Simulation summary

compound & space group & theory & magnetization M [μ_B/atom] \\
\hline
Eu3Pt2Al7 & R-3m & PBE+U & 1.80 \\